With r²SCAN, we obtain for a random mixed crystal of Re0.25Ru0.75 (P6_3/mmc, #194) a mean nearest neighbour distances (Ru–Ru) of 2.69 Å, a mean nearest neighbour distances (Ru–Re) of 2.69 Å and a mean nearest neighbour distances (Re–Re) of 2.71 Å.